DFT results

r²SCAN gives a neutral Cd vacancy (site 2 of 4) in Cd2HgS3 in Cm (36-atom cell) (remark: doubtful: the moment doesn't fit the electron count, so bands are partly filled on this k-mesh) a M<sub>tot</sub> per cell of 0.501 μ_B and a highest spin magnetic moment among all atomic sites of 0.069 μ_B.

r2SCAN+rVV10 predicts that Bi substituting for Se (site 4 of 4) in Cd2SeTe in Cm (1 in 8) has a M<sub>tot</sub> per cell of 1 μ_B and a highest spin magnetic moment among all atomic sites of 0.300 μ_B.

DFT-LDA predicts that V<sub>Ag</sub><sup>×</sup> (4-fold site) in Ag<sub>5</sub>InF<sub>8</sub> (silver indium fluoride) in #82 (28-atom simulation cell) has a M<sub>tot</sub> per cell of 1 μ_B and a highest spin magnetic moment among all atomic sites of 0.435 μ_B.

rMS-RPBEl predicts that Ru<sub>Bi</sub> in SrBi<sub>2</sub>O<sub>6</sub> (strontium bismuth oxide) in #162 (25% Ru doping) has a M<sub>tot</sub> per cell of 3 μ_B and a highest spin magnetic moment among all atomic sites of 1.886 μ_B.

HSE12 predicts that P substituting for Se (next to 3 Mo) in NbMoS3Se in Cm (1 in 6) has a M<sub>tot</sub> per cell of 3 μ_B and a highest spin magnetic moment among all atomic sites of 0.427 μ_B.

r²SCAN predicts that Ti<sub>Mg</sub> in periclase (magnesium oxide) (1 of 27 replaced) has a M<sub>tot</sub> per cell of 2 μ_B and a highest spin magnetic moment among all atomic sites of 1.430 μ_B.

DD-RSH-CAM gives Li<sub>Th</sub><sup>×</sup> in Li<sub>2</sub>ThTl<sub>2</sub>S<sub>4</sub> (lithium thorium thallium sulfide) in #12 (36-atom simulation cell) (remark: doubtful) a M<sub>tot</sub> per cell of 0.500 μ_B and a highest spin magnetic moment among all atomic sites of 0.059 μ_B.

r2SCAN+rVV10 gives Ti substituting for As in Fr2NaAsBr6 in Fm-3m (1 in 4) a M<sub>tot</sub> per cell of 1 μ_B and a highest spin magnetic moment among all atomic sites of 0.935 μ_B.